When Pd_5 cluster on the clean Ti-terminated TiN(111) surface (unreacted with the surface) is calculated with RPBE (remark: the same calculation in r2SCAN+rVV10 missed its lab check; a larger cell may hold a lower, longer shape; the slab's magnetism may be an artefact), the energy of the heaped or upright form less the flat-lying form is 2.18 eV.